{"compound": "Ge on Ga's site with added H near the interface of Si3N4 on the polar faces of GaN", "system": "interface 1 (Si3N4 on Ga-polar GaN(0001)), 3.2 Å into the GaN", "method": "DFT-HSE06", "remark": "one site in one model; the passivant doesn't stay bonded at the defect; not checked against measurements", "final-minus-initial energy of the passivation reaction, exchanging atoms with molecular H2, at EF = Ev + Eg/2 of GaN [eV]": 0.70}
{"compound": "an N vacancy with added 2 H near the interface of Si3N4 on the polar faces of Al0.25Ga0.75N", "system": "1.4 Å into the Al0.25Ga0.75N from interface 1, the metal face, (0001), of Al0.25Ga0.75N against Si3N4", "method": "HISS", "remark": "one site in one model; the passivant doesn't stay bonded at the defect; its depth differs with its charge; not checked against measurements", "final-minus-initial energy of the passivation reaction, exchanging atoms with molecular H2, at EF = Ev + Eg/2 of Al0.25Ga0.75N [eV]": -0.30}
{"compound": "H-decorated O vacancy near the interface of amorphous HfO2 on amorphous In2O3", "system": "d_int = 2.0 Å (in a-HfO2, from interface #1)", "method": "DFT-HSE06", "remark": "one site in one model; includes a wider rearrangement of the stack; a lower structure may be missing; the passivant doesn't stay bonded at the defect; not checked against measurements", "passivation reaction energy referenced to H2 molecules, with the Fermi level at mid-gap of amorphous In2O3 (negative = exothermic) [eV]": -2.19}
{"compound": "Si vacancy with added H near the interface of SiO2 on Si0.75Ge0.25(001) strained to Si", "system": "located in Si0.75Ge0.25, interface 1 at a distance of 0.9 Å", "method": "HISS", "remark": "one site in one model; the defect moves or rebonds away from this site; includes a wider rearrangement of the stack; the passivant doesn't stay bonded at the defect; not checked against measurements", "final-minus-initial energy of the passivation reaction, exchanging atoms with molecular H2, at EF = Ev + Eg/2 of Si0.75Ge0.25 [eV]": -1.00}
{"compound": "N_O-H complex near the a-SiO2/a-InGaZnO4 interface", "system": "d_int = 1.1 Å (in a-InGaZnO4, from interface #2)", "method": "DFT-r2SCAN", "remark": "one site in one model; not checked against measurements", "passivation reaction energy referenced to H2 molecules, with the Fermi level at mid-gap of amorphous InGaZnO4 (negative = exothermic) [eV]": -2.07}
{"compound": "O vacancy with added 2 H near the interface of amorphous Al2O3 on SnO(001)", "system": "d_int = 1.1 Å (in a-Al2O3, from interface #1)", "method": "r2SCAN+rVV10", "remark": "one site in one model; not checked against measurements", "final-minus-initial energy of the passivation reaction, exchanging atoms with molecular H2, at EF = Ev + Eg/2 of SnO [eV]": -1.29}
{"compound": "Si vacancy decorated with 3 H atoms near the interface of Si2N2O on Si(001)", "system": "3.5 Å deep in Si, measured from interface 1", "method": "DFT-r2SCAN", "remark": "one site in one model; a broken-symmetry spin state; an unsure charge correction; not checked against measurements", "passivation energy relative to H2 molecules (negative if exothermic) with the Fermi level at Si midgap [eV]": -3.48}
{"compound": "platinum substituting for silicon with added hydrogen close to the interface between Si4O5N2 and Si(001)", "system": "3.4 Å deep in Si, measured from interface 1", "method": "HISS", "remark": "one site in one model; not checked against measurements", "passivation energy relative to H2 molecules (negative if exothermic) with the Fermi level at Si midgap [eV]": -0.08}
{"compound": "H-decorated O vacancy near the interface of amorphous ZrO2 on amorphous SiO2", "system": "d_int = 1.2 Å (in a-ZrO2, from interface #1)", "method": "HISS", "remark": "one site in one model; the defect moves or rebonds away from this site; a lower structure may be missing; the passivant doesn't stay bonded at the defect; includes a wider rearrangement of the stack; an unsure charge correction; its depth differs with its charge; not checked against measurements", "passivation reaction energy referenced to H2 molecules, with the Fermi level at mid-gap of amorphous ZrO2 (negative = exothermic) [eV]": -1.31}
{"compound": "C_O-H complex near the a-HfO2/a-In3GaZn2O8 interface", "system": "d_int = 0.5 Å (in a-In3GaZn2O8, from interface #1)", "method": "DFT-r2SCAN", "remark": "one site in one model; the defect moves or rebonds away from this site; the passivant doesn't stay bonded at the defect; not checked against measurements", "passivation reaction energy referenced to H2 molecules, with the Fermi level at mid-gap of amorphous In3GaZn2O8 (negative = exothermic) [eV]": -0.71}
{"compound": "P on Si's site with added H near the interface of HfO2/SiO2 on Si(001)", "system": "7.2 Å into the Si from interface 1, the upper (001) face of Si against SiO2", "method": "HISS", "remark": "one site in one model; the passivant doesn't stay bonded at the defect; not checked against measurements", "passivation energy relative to H2 molecules (negative if exothermic) with the Fermi level at Si midgap [eV]": 1.37}
{"compound": "As vacancy–H complex in the interface region of Al2O3 on the As-terminated (001) surface of GaAs", "system": "0.7 Å inside the GaAs from interface 1, where its top As-terminated (001) surface meets Al2O3", "method": "HISS", "remark": "one site in one model; includes a wider rearrangement of the stack; the defect moves or rebonds away from this site; its depth differs with its charge; not checked against measurements", "final-minus-initial energy of the passivation reaction, exchanging atoms with molecular H2, at EF = Ev + Eg/2 of GaAs [eV]": -0.82}
{"compound": "H-decorated N vacancy near the interface of Al0.25Ga0.75N grown pseudomorphically on GaN(0001)", "system": "1.6 Å into the Al0.25Ga0.75N from interface 2, the N face, (000-1), of GaN against Al0.25Ga0.75N", "method": "DFT-HSE06", "remark": "one site in one model; the passivant doesn't stay bonded at the defect; not checked against measurements", "final-minus-initial energy of the passivation reaction, exchanging atoms with molecular H2, at EF = Ev + Eg/2 of GaN [eV]": 0.07}
{"compound": "a Si dangling bond (backed by two Si and one O) with added H near the interface of Hf0.5Zr0.5O2/SiO2 on Si(001)", "system": "0.5 Å into the Si from interface 4, the lower (001) face of Si against SiO2", "method": "DFT-HSE06", "remark": "one site in one model; a lower structure may be missing; this method missed its lab check", "passivation energy relative to H2 molecules (negative if exothermic) with the Fermi level at Si midgap [eV]": -1.37}
{"compound": "N on C's site with added H near the interface of nitrided SiO2 on the polar faces of 4H-SiC", "system": "6.4 Å into the 4H-SiC from interface 1, the Si face, (0001), of 4H-SiC against nitrided SiO2", "method": "HISS", "remark": "one site in one model; not checked against measurements", "ΔEr for passivation at EF = (Ec + Ev)/2 of 4H-SiC (atoms exchanged with H2 molecules, negative = exothermic) [eV]": 1.93}
{"compound": "O on N's site with added H near the interface of Al2O3 on GaN(0001)", "system": "interface 1 (Al2O3 on Ga-polar GaN(0001)), 4.1 Å into the GaN", "method": "DFT-HSE06", "remark": "one site in one model; the passivant doesn't stay bonded at the defect; its depth differs with its charge; not checked against measurements", "final-minus-initial energy of the passivation reaction, exchanging atoms with molecular H2, at EF = Ev + Eg/2 of GaN [eV]": 0.40}